Calculated properties

Crystal  Space group  Case  Functional  D(E) averaged from about 0.4 eV below to about 0.4 eV above E_F [states/eV per atom]
PbTiSe3  R3m  Nb substituting for Ti, 25% Nb  r²SCAN+rVV10  0.441
CoNiSi4  R-3m  neutral Ni vacancy, 24-atom cell  LDA  0.267